Q: What does r²SCAN+rVV10 give for the band of the rock of CH3 bonded to Si (mixed with the antisymmetric Si-C stretch of CH3 bonded to Si; the 3rd highest in wavenumber of 3 such; one mode per cell) at the reacting site after the step O-H* + SiMe3(NEt2) → O-SiMe2(NEt2)* + CH4 on a-SiO₂ with 4.1 surface OH sites per nm² (1.5 nm² surface cell) (remark: one small patch, and a learned potential made the glass; the product may have lower forms)?
A: The share of the named motion in the band is 56 %.